Simulation summary

crystal  case  method  remark  direct multiphonon capture cross-section at 300 K (hole capture at charge 0) [cm²]  direct multiphonon capture cross-section at 150 K (hole capture at charge 0) [cm²]  direct multiphonon capture cross-section at 450 K (hole capture at charge 0) [cm²]  direct multiphonon capture coefficient at 300 K (hole capture at charge 0) [cm³/s]  activation energy of the capture cross-section near 300 K (hole capture at charge 0) [eV]
Si  V_Si-In_Si pair, total magnetic moment 0 μB for q = +1 and 1 μB for q = 0  HSE06 + one-dimensional multiphonon theory  it has rearranged away from the named sites; other routes probably dominate; such values missed their lab check badly, and real capture can be far faster  2.4e-20  1.4e-21  2.1e-19  3.7e-13  0.13